DFT results

* CoGa₃Sc₃(20-1) surface (C2/m): r2SCAN molecular H₂O adsorption energy (DFT, r2SCAN) -0.98 eV
* fcc Ir(111) surface: r²SCAN+rVV10 E_surf 2.99 J m-2